Calculated properties

crystal  symmetry  functional  spectral width of the indefinite-permittivity range [eV]  mean imaginary dielectric constant ε₂ due to interband transitions at wavelengths of 800 to 2500 nm
Ag₃Al₄La₂Sn  P4̄m2  r2SCAN meta-GGA  0.00  26
ScMg2Ni  Cmcm  r2SCAN meta-GGA  0.00  35
Cu₄Pd₈Y  I4/mmm  r2SCAN meta-GGA  0.00  39
ZrCu2Zn9  I41/amd  r2SCAN meta-GGA  0.00  43
Au₂K₈OSe  Cmmm  r2SCAN meta-GGA  0.00  6.8
Pd₂ScZr  Cmcm  r2SCAN meta-GGA  0.00  41
Cu₂GaNiY  Imm2  r2SCAN meta-GGA  0.00  46
Ag₆Ca₃In₅  Immm  r2SCAN meta-GGA  0.00  45
In₆Ir  P4/mmm  r2SCAN meta-GGA  0.00  71
Ag₂Au₃Ba₂  Cmcm  r2SCAN meta-GGA  0.00  30
In₆Sb₂Zn  P6̄2m  r²SCAN+rVV10  0.00  78
Au₅Pd₄  Immm  r2SCAN meta-GGA  0.00  30
AgSc₂Y  Pnma  r2SCAN meta-GGA  0.00  37
AcIrOSb  P4/nmm  r2SCAN meta-GGA  0.39  6.2
Y4Pd3Ag  Pmm2  r2SCAN meta-GGA  0.00  31
Ge₃InIr₄Sr₂  P4̄m2  r2SCAN meta-GGA  0.00  35
EuMnO₄Sr  I4mm  r²SCAN+U  0.66  1.4
Ni₂SbSnSr  P4/nmm  r2SCAN meta-GGA  0.00  23
Y3Au4In2  Amm2  r2SCAN meta-GGA  0.00  29
Cu₂Pt₉Zn  P4/mmm  r2SCAN meta-GGA  0.00  61
Bi₂SbSr  P4/mmm  r²SCAN+rVV10  0.00  49
Ca₂Ga₂LaNi₄  C2/m  r2SCAN meta-GGA  0.00  32
AuLaMgPt  R3m  r2SCAN meta-GGA  0.00  31
hcp Rh  P63/mmc  r2SCAN meta-GGA  0.00  77